Computed values

NbRhSn (F-43m) by r2SCAN => density 8.91 g/cm³, energy above competing phases -171 meV/atom, cohesive energy 5.62 eV/atom [measured: density 9.06 g/cm³ (AgAsMg type, powder, X-ray density)]
trigonal GST-225 by r2SCAN+rVV10 => density 6.27 g/cm³, cohesive energy 2.99 eV/atom, states at Fermi level 0.06 per eV per atom [measured: density 6.441 g/cm³ (trigonal, X-ray density)]
CoSe (P63mc) by r2SCAN+rVV10 => density 5.48 g/cm³, cohesive energy 4.10 eV/atom [measured: CoSe (P63/mmc): cohesive energy 721 kJ/mol (heats of formation); CoSe (hexagonal, P63/mmc): density 7.65 g/cm³ (298 K)]
2H-niobium disulphide by r2SCAN => density 4.24 g/cm³, energy above competing phases -6 meV/atom, cohesive energy 5.33 eV/atom [measured: density 4.41 g/cm³ (hexagonal); NbS2 (phase not stated): cohesive energy 5.68 eV per atom]
SbB3O6 (P1) by PBE => density 1.34 g/cm³, energy above competing phases 25 meV/atom, cohesive energy 6.12 eV/atom
Ba2AgO2Cl (R-3m) by r2SCAN+rVV10 => density 4.87 g/cm³, energy above competing phases 41 meV/atom, cohesive energy 4.70 eV/atom
CaCuAs (P6_3/mmc) by r2SCAN => density 4.98 g/cm³, energy above competing phases -87 meV/atom, cohesive energy 3.90 eV/atom
K3AuO2 (Ibam) by r2SCAN+rVV10 => density 4.82 g/cm³, cohesive energy 3.19 eV/atom
CaMn2O4 (Fdd2) by r2SCAN => density 4.29 g/cm³, energy above competing phases 38 meV/atom, cohesive energy 5.30 eV/atom [measured: CaMn2O4 (marokite, Pbcm): density 4.64 g/cm³ (single crystal)]
TlPoF5 (P1) by r2SCAN => density 6.80 g/cm³, cohesive energy 3.47 eV/atom
BaReO3Cl3 (Pc) by r2SCAN+rVV10 => density 4.69 g/cm³, cohesive energy 4.85 eV/atom
Cu2Cd3P10 (R3m) by r2SCAN => density 4.43 g/cm³, energy above competing phases 1 meV/atom, cohesive energy 3.18 eV/atom
manganese antimony telluride (R-3m) by r2SCAN+rVV10 => density 6.29 g/cm³, energy above competing phases 7 meV/atom, cohesive energy 2.97 eV/atom
Hg2InGa3Te8 (P-4) by r2SCAN+rVV10 => density 6.31 g/cm³, energy above competing phases 8 meV/atom, cohesive energy 2.73 eV/atom
Sm2MnFeO6 (P2_1/c) by r2SCAN+U => density 7.20 g/cm³, energy above competing phases 18 meV/atom
Bi2AlS2Br5 (P-1) by r2SCAN+D4 => density 4.50 g/cm³, energy above competing phases 43 meV/atom